Simulation summary

formula; space group; case; theory; La magnetic moment in the lowest-energy configuration [μ_B]; ΔV_rel (ground state) [Å^3]; shortest La-Al distance in the lowest-energy state [Å]; shortest La-Cu distance in the lowest-energy state [Å]
copper dialuminide; I4/mcm, tetragonal; vacancy-mediated lanthanum diffusion, substitutional on the Al site, paired with V_Al; DFT-r2SCAN; 0; 8.6; 2.98; 3.21